Calculated properties

Q: What does harmonic transition-state theory on optB88-vdW//rev-vdW-DF2 give for the reaction HMe-amd* → Me-amd* + H* on Si-terminated CoSi2(111) (HMe-amd: N,N'-dimethylacetamidine, Me-amd: N,N'-dimethylacetamidinate) (remark: the same calculation in rev-vdW-DF2 missed its lab check on barriers)?
A: The log10 kf(200 °C) in s⁻¹ is 4.4, the log10 kf(300 °C) in s⁻¹ is 5.8, the log10 kf(400 °C) in s⁻¹ is 6.7, the log₁₀(k_−1/s⁻¹), reverse step, per site with θ = 1 for each reacting adsorbate, T = 300 °C is 3.0 and the log10 of the probability of reaction per surface impingement from the gas at 300 °C is -0.1.

Task: estimate the PBEsol ΔSCF on r²SCAN geometries result for F substituting for O paired with Al substituting for Ga in IGZO (space group P2/m) (Ga and Zn ordered in rows, charge +1, on the O site with 1 Ga at 1.94 Å and 3 In at 2.21 to 2.23 Å, atom: O with 1 Al at 1.79 Å, 1 Ga at 1.91 Å and 1 Zn at 2.01 Å, 1.8 Å from the defect) (remark: such values missed their lab check).
Answer: O 1s core-level shift relative to the same site in the perfect crystal 0.31 eV and O 1s core-level binding energy shift relative to the average over O sites in the perfect crystal 0.57 eV

Task: estimate the transition-state theory on rev-vdW-DF2//r²SCAN+rVV10 result for MoCl5 adsorbed on a full inhibitor layer of trichloro(propyl)silane (bound by Si(nPr)Cl3 → SiC3H7* + 3 Cl*; 1.3 per nm²) on clean W(110) surface (1.48 nm² of surface per supercell) (remark: not checked against measurements; the inhibitors move aside, over an unknown barrier; with estimated vibrations).
Answer: Arrhenius activation energy of molecular desorption at 400 °C 2.79 eV, log10 of the molecular desorption rate constant in s⁻¹ at 250 °C -8.2, log10 of the molecular desorption rate constant in s⁻¹ at 400 °C -2.2 and log10 of the molecular desorption rate constant in s⁻¹ at 550 °C 1.6

Task: estimate the r²SCAN on HSE06 geometries result for F substituting for C in β-silicon carbide (3C polytype, charge +2, spin 1/2, about C3v symmetry, nucleus: C with 4 Si at 1.87 to 1.89 Å, 4.53 Å from the atom with the most spin, mean of 6 alike) (remark: probably depends on the cell's size; in a test radical the isotropic part was over 25% off the all-electron value).
Answer: ¹³C Fermi contact term a 15.2 MHz and dipolar ¹³C hyperfine coupling constant T (A∥ = a_iso + 2T) 0.17 MHz

Task: estimate the B3LYP-D4/C-PCM with no outer waters result for CdF₂(OH)(H₂O)⁻ (aq) (distorted tetrahedral, singlet).
Answer: r(Cd–F) 2.140 Å, bond length R(Cd–OH) 2.125 Å and d(Cd–OH2) 2.399 Å

Task: estimate the transition-state theory on r²SCAN+rVV10 result for the reaction La-O + NH3 → La-NH2 + H-O of one molecule with one La-O bond in amorphous LaAlO3 (at one 2.45 Å bond picked as typical, with the attacked La bonded to 6 O, and the leaving O to 1 Al and 3 La at angles of 99°, 112° and 121° to the bond) (remark: not checked against measurements; a learned potential made the glass; other bonds change too; may be several orders of magnitude too high; the search is unsure in glasses with a metal; the attacked bond doesn't fully break; a higher saddle may lie on the way; no tunnelling or back reaction).
Answer: log10 of the first-order rate constant in s⁻¹ at 25 °C for a molecule adjacent to the bond 11.1 and log10 per-bond rate (s⁻¹, equilibrated with 1 bar of gas, 25 °C) -27.9

Task: estimate the a collision-limit estimate on r²SCAN-D4//PBE0-D3(BJ) result for the gas-phase reaction Ti(SiCl3)(NMe2)3 → Ti(NMe2)3 + SiCl3 (remark: not checked against measurements).
Answer: maximum possible log10 k∞ at 200 °C, k∞ in s⁻¹ -11.2, maximum possible log10 k∞ at 300 °C, k∞ in s⁻¹ -5.7 and maximum possible log10 k∞ at 400 °C, k∞ in s⁻¹ -1.9

Q: What does HSE06 on r²SCAN+rVV10 geometries give for wurtzite AlN doped with 25% Cr on the cation sites (no applied stress, one quasirandom Al₃₆Cr₁₂N₄₈ supercell, single-domain homogeneous reversal by way of the h-BN-type structure) (remark: a structure has almost no gap, so the k-mesh may be too coarse; an electronic state is unsure)?
A: The calculated VBM–CBM gap (at the transition state) is 1.61 eV.

Task: estimate the ωB97M-V//ωB97X-D3(BJ) result for electron attachment to an isolated Mg(CF₃)Cl molecule with dissociation into neutral MgCl and the CF₃⁻ anion (remark: not checked against measurements).
Answer: 0 K thermochemical limit for the reaction 1.07 eV

Task: estimate the rev-vdW-DF2 result for the reaction Ru(CH3CH)Cp(CO)2* → RuCp(CO)2* + CH3CH* on Ru(0001) (remark: this method missed its lab check; the barrier may be too low, as DFT didn't follow the whole path).
Answer: Ea from the adsorbed reactant 0.04 eV

Q: What does r²SCAN+rVV10 give for adsorbed TaCl₅ on a hydroxylated monoclinic HfO₂(1̄11) slab with 2.3 terminal OH, 2.3 bridging OH and 2.3 H₂O per square nanometre (molecular adsorption, coverage 0.76 nm⁻²) (remark: not checked against measurements; a bond of the surface opens)?
A: The ΔE_ads (negative means binding) is -2.62 eV.

Task: estimate the r²SCAN on HSE06 geometries result for interstitial Ru in diamond cubic silicon (space group Fd3̄m) (charge +1, spin 1/2, about D2d symmetry, nucleus: Si with 4 Si at 2.36 Å, 6.11 Å from the atom with the most spin, mean of 8 alike).
Answer: net spin within the atom's Voronoi cell 0.005 electrons

Task: estimate the HSE06 hybrid DFT result for interstitial Pd in zinc-blende InP (space group F-43m) (remark: a lower state may be missing; less sure for a partly filled d or f shell; this method missed its lab check).
Answer: E(0/1+) - E_VBM 0.14 eV and E_CBM - E(0/1+) 1.27 eV

Q: What does LAK on r²SCAN geometries give for an In atom (neighbours O at 2.08, 2.15, 2.19, 2.21, 2.24 and 2.39 Å; nearest metal In at 3.18 Å; 3.15 Å from the defect) at interstitial H (charge +1; as a hydroxyl; nearest metals Ga at 2.3 Å, Ga at 2.3 Å, Ga at 2.5 Å, Ga at 2.9 Å and In at 3.2 Å) in amorphous In-Ga mixed oxide with a molar In-to-Ga ratio of 1:1 (remark: such values missed their lab check, which had only other elements; a learned potential made the glass)?
A: The ¹¹⁵In quadrupole coupling C_Q (eQV_zz/h) is 267 MHz and the η (EFG) is 0.49.

Task: estimate the r2SCAN meta-GGA result for N at the coincidence interface between Rh(111) and N-terminated TiN(111) (on the most open Rh position, 1 solute per 1.00 nm², 16:13 surface-cell ratio, 13.9° in-plane rotation, TiN under -0.4% and -0.4% strain) (remark: not checked against measurements; an idealized interface, with no sites tried inside the TiN; the solute relaxes over 1 Å off that site).
Answer: segregation energy relative to an interstitial site in bulk Rh (negative = favorable segregation) 1.12 eV

Task: estimate the transition-state theory on rev-vdW-DF2//r²SCAN+rVV10 result for the reaction HfCp(NMe2)3 → C11H22HfN3* + H* (by C-H scission; HfCp(NMe2)3 = (cyclopentadienyl)tris(dimethylamido)hafnium) at a full inhibitor layer of 1,2,4-triazole (bound by triazole → C2H2N3* + ½ H2; 5.4 per nm²) on clean Cu(111) surface (1.48 nm² supercell, gas pressure 10 Pa) (remark: not checked against measurements; an unconfirmed saddle; the inhibitors move aside, over an unknown barrier; with estimated vibrations).
Answer: kB T² d ln k/dT for the reaction from the adsorbed state at 250 °C 1.40 eV, log k (base 10, k in s⁻¹) for the surface reaction from the adsorbed state at 250 °C -0.4, log10(k_−1/s⁻¹) for the reverse step at 250 °C -1.6 and log10 of the reaction probability per impingement at T = 250 °C -7.9

Q: What does r²SCAN ΔSCF on r²SCAN+rVV10 geometries give for an F atom (bonded to W, and to Al of the surface; F-W 2.07 Å, F-surface Al 1.86 Å; one of 2 alike) of intact adsorbed WF6 on bare NiAl(110) (coverage 1.08 per nm²) (remark: not checked against measurements; partly dissociated, with a bond stretched by over 18%; may be in another magnetic state; at best metastable, as a reacted form is lower)?
A: The chemical shift of the fluorine 1s binding energy relative to fluorine bonded to tungsten in WF₆ vapour, corrected by adding the work function of the adsorbate-free surface is -3.42 eV, the initial-state contribution to the F 1s core-level shift relative to F bonded to W in gas-phase WF₆, with the work function of the adsorbate-free surface added is -0.79 eV and the final-state term of ΔBE(F 1s) vs. F bonded to W in gas-phase WF₆, after adding the work function Φ of the adsorbate-free surface is -2.63 eV.

Q: What does rev-vdW-DF2 give for CCC(ads) on PtSi(011) (b < a < c setting) with outermost Si layer (remark: the surface itself rearranges)?
A: The net Bader charge of the adsorbate is -2.08 e, the work function change upon adsorption at one adsorbate per 1.58 nm² is -0.04 eV and the largest harmonic frequency of the adsorbed species is 1815 cm^-1.

Task: estimate the DD-r²SCAN result for Fe on In's site in bixbyite In2O3 (space group Ia-3) (in its lowest form at each charge) (remark: the supercell may bias an open shell's anisotropy; not checked against measurements).
Answer: lowest principal value of the force dipole tensor at defect charge q = 0 (positive when it dilates the crystal) -8.2 eV, P2 (q = 0), elastic dipole tensor eigenvalue with P1 ≤ P2 ≤ P3 (positive for expansion) -7.8 eV and P1 in the 0 charge state (elastic dipole principal values ordered P1 ≥ P2 ≥ P3, positive for dilatation of the crystal) -6.9 eV

Q: What does RPBE + harmonic transition-state theory on rescaled r²SCAN geometries and vibrations give for migration of the O interstitial in zirconium (space group P6₃/mmc) (fastest diffusion direction, nearly isotropic, p(H₂O) = p(H₂) = 1 bar, assuming a dilute solution and no compound formation) (remark: the same calculation in r2SCAN missed its lab check on diffusivities; beyond the dilute limit, so only a formal value)?
A: The log₁₀ of the permeability Φ (atoms m⁻¹ s⁻¹) at 100 °C is 36.0, the log₁₀ of the permeability Φ (atoms m⁻¹ s⁻¹) at 400 °C is 29.1 and the log₁₀ of the permeability Φ (atoms m⁻¹ s⁻¹) at 800 °C is 26.1.

Q: What does r²SCAN+rVV10 give for the reaction Ru(tmm)(CO)3 → C7H5O3Ru* + H* (by C-H scission; Ru(tmm)(CO)3 = tricarbonyl(trimethylenemethane)ruthenium) at a full inhibitor layer of butanal (bound by butanal → C4H7O* + ½ H2; 5.9 per nm²) on clean Mo(110) surface (1.54 nm² of surface per supercell) (remark: an unconfirmed saddle; the inhibitors move aside, over an unknown barrier)?
A: The qB(reacting Mo, TS) from Bader charge analysis is 0.33 e, the qB(reacting C, TS) from Bader charge analysis is -0.40 e and the qB(reacting H, TS) from Bader charge analysis is -0.16 e.

Task: estimate the ωB97M-V/SMD//B3LYP-D4 result for SiH(SiH₃)₂-H + NH₃ (Si-H cleavage in water, Si cluster model) (direct mechanism with no adduct intermediate, 3 additional explicit waters, etchant concentration 1 mol/L) (remark: this method missed its lab check; no saddle was found, so a constrained structure stands in for it).
Answer: TS1 Gibbs energy minus the sum of the isolated reactant Gibbs energies (Si-N formation, Si-H scission, T = 25 °C) 163.2 kJ/mol

Task: estimate the transition-state theory on PBE0-D3(BJ) result for the gas-phase reaction MoHCl3(PMe3)2 → MoCl2(PMe3)2 + HCl (remark: not checked against measurements; the products need a change of spin).
Answer: log10(k∞/s⁻¹) at 200 °C -6.5, log10(k∞/s⁻¹) at 300 °C -3.0 and log10(k∞/s⁻¹) at 400 °C -0.5

Task: estimate the r2SCAN meta-GGA result for Al (space group Fm-3m) (in biaxial tension in (110), equal strains in the plane, free along its normal) (remark: past the first instability in r2SCAN).
Answer: in-plane normal stress component parallel to [001] at the stress maximum (positive if tensile) 13.1 GPa, tension-positive in-plane direct stress at right angles to [001] at the highest stress reached 12.2 GPa, smallest aluminum–aluminum separation at maximum stress between atoms that were neighbours at zero strain 2.61 Å and largest separation of initially neighboring aluminum atoms at the highest stress reached 3.33 Å

Q: What does harmonic transition-state theory on rev-vdW-DF2 give for the NiSi(111) surface reaction SiCl₃N(C(CH₃)(NCH(CH₃)₂))(CH(CH₃)₂) → SiCl₂N(C(CH₃)(NCH(CH₃)₂))(CH(CH₃)₂) + Cl (Ni/Si termination, all species adsorbed) (remark: this method missed its lab check on barriers)?
A: The log₁₀(k_−1/s⁻¹), reverse step, per site with θ = 1 for each reacting adsorbate, T = 300 °C is -7.6 and the log10 of the probability of reaction per surface impingement from the gas at 300 °C is -3.7.

Q: What does r²SCAN+rVV10 give for an M-phase (P21/c) ZrO₂ (010) film with 6 layers of metal ions and vacuum on both sides (27 Å² surface cell, 1 NH₃ added to each of the top and bottom faces) (remark: not checked against measurements)?
A: The E_surf (mean of both faces, relative to the crystal and free NH3 at 0 K) is 1.12 J m⁻², the excess energy over the bulk monoclinic (P21/c) polymorph and free NH₃ molecules at 0 K is 312.1 meV per cation and the energy of adsorption on the initially bare film, per NH₃ (negative when energetically favoured) is -0.807 eV.

Q: What does PBEsol on r²SCAN geometries give for the (111) coherent twin boundary in aluminum antimonide (space group F4̄3m) (rotational twin, εxx = εyy = +2% (x, y in the twin plane))?
A: The −eΔφ across the fault, going toward the cation face (φ = electrostatic potential) is 0.009 eV.

Q: What does r²SCAN-D4//ωB97X-D3(BJ) give for the gas-phase ion-pair process e⁻ + TiCl₃(NH₂) → TiCl₃⁺ + NH₂⁻ + e⁻ (remark: not checked against measurements)?
A: The 0 K thermochemical limit for the reaction is 11.63 eV.

Q: What does ωB97M(2) with measured sublimation enthalpies and rev-vdW-DF2's formation energy of the solid give for the reaction 3 Pt(CH2CHCH2)2(g) + SiH2Cl2(g) → Pt3Si(s) + 3 CH3CHCH2(g) + 3/2 C2H4(g) + 3 C2H2(g) + 2 HCl(g) (remark: the same calculation in ωB97M-V missed its lab check)?
A: The heat of reaction at 298 K (ΔH) is 1.46 eV.

Q: What does transition-state theory on HSE06-D3(BJ)//r²SCAN+rVV10 give for the reaction [C2H3O2]* + AlMe3 → Me* + [C2H3O2]AlMe2* (AlMe3 = trimethylaluminium) at a full inhibitor layer of acetic acid (bound by AcOH + OH* → C2H3O2* + H2O; 5.4 per nm²), less one molecule per cell, on amorphous Al2O3 with 7.2 OH per nm² (1.11 nm² cell, gas at 10 Pa) (remark: not checked against measurements; one patch of a glass that a learned potential made; the reference layer relaxed to a lower form; the slab has a lower form; with estimated vibrations)?
A: The log k (base 10, k in s⁻¹) for the surface reaction from the adsorbed state at 250 °C is -6.4.

Q: What does PBEsol ΔSCF on HSE06 geometries give for a Si atom (bonded to 4 O at 1.60 to 1.64 Å; 3.0 Å into the amorphous SiO2 from the Si0.5Ge0.5/SiO2 interface at the channel's upper face) in a stack of HfO₂/SiO₂/Si₀.₅Ge₀.₅(001) (channel strained to Si) (remark: atoms' shifts narrowly missed their lab check; one small model of the interface; the alloy is an ordered stand-in; the frozen core made Si's shifts 12% too large in test molecules; includes this model's interface dipole)?
A: The EB − ⟨EB⟩ for Si 2p (average taken inside the Si₀.₅Ge₀.₅) is 3.64 eV, the Si 2p XPS shift (initial-state part, referenced to the average peak position inside the Si₀.₅Ge₀.₅) is 1.55 eV and the core-hole screening contribution to the Si 2p shift with respect to the average line in the interior of the Si₀.₅Ge₀.₅ is 2.09 eV.

Task: estimate the r²SCAN-D4/SMD//B3LYP-D4 result for Sn(OH)₃–OSn(OH)₃ + H2O (aqueous Sn–O cleavage assisted by NH₃, SnO₂ cluster model) (hydrolysis reaction, 3 additional explicit waters, etchant concentration 1 mol/L) (remark: this method missed its lab check; the change with temperature is unreliable; the metal has fewer neighbors than in many solids, so may react far more easily than its film; the metal may hold too few waters; ωB97M-V's barriers on metals are below measured ones; forms with a further bridge, which can be much lower, were left out).
Answer: log10 of the Eyring rate constant per bond (s⁻¹) at 80 °C and 1 M etchant 7.6